DFT results

* InAlSb$_{2}$(11$\bar{2}$0) surface (P3m1), 6.7 Å film: rSCAN theoretical E$_{g}$^dir 1.152 eV
* CdSnMoO6 (P312): DFT (PBE) (remark: doubtful) electron effective mass 0.78 m0
* lanthanum copper oxyselenide (LaCuOSe) (P4/nmm), (100) facet, 6.0 Å film: HSE03 theoretical band gap 1.72 eV; vs expt.: bulk LaCuOSe (P4/nmm): band gap = 2.8 eV (direct)
* LiAg$_{2}$ (P$\bar{3}$m1): optB88-vdW V/N 16.7 A^3/atom
* MgSnO$_{2}$(010) surface (P2$_{1}$/m), 5.3 Å film: DFT (r2SCAN) theoretical band gap 1.70 eV
* CaAl$_{2}$Si$_{2}$(11$\bar{2}$0) surface (P$\bar{3}$m1), 8.3 Å film: DFT (PBE) surface energy γ 0.86 J m-2
* Ti$_{2}$Mo$_{2}$CN (Imm2): PET-OMat-S (machine-learned potential) E$_{f}$ -0.63 eV/atom
* SnSiO$_{4}$(100) surface (Pmn2$_{1}$), 5.9 Å film: DFT (r2SCAN) surface energy γ 0.89 J m-2